Calculated properties

CoFe in R-3m, (11-20)-oriented surface, 7.6 Å film; DFT (LDA); net moment 2.10 μB per atom
Nb3VO8 in Immm; DFT (LDA); net moment 0.18 μB per atom